Calculated properties

crystal  symmetry  method  remark  onset of direct absorption at 1 per μm [eV]  calculated onset above band gap [eV]  onset of direct absorption at 10 per μm [eV]  direct absorption at 589 nm [per μm]  efficiency of an ideal solar cell 0.5 μm thick by direct absorption [%]
PtGaTaO6  P42nm  r2SCAN shifted to the HSE06 gap  -  3.25  0.47  4.06  0.00  2.2
TlCoSbF6  P3  r2SCAN+U shifted to the HSE06 gap  -  4.84  0.03  5.73  0.00  0.0
Cd$_2$CoF$_6$  P4$_2$/mnm, tetragonal  r2SCAN+U shifted to the HSE06 gap  -  5.34  1.94  6.43  0.00  0.0
Pr3ReO8  P21/c  r2SCAN shifted to the HSE06 gap  4f levels left out  3.17  0.08  3.44  0.00  2.8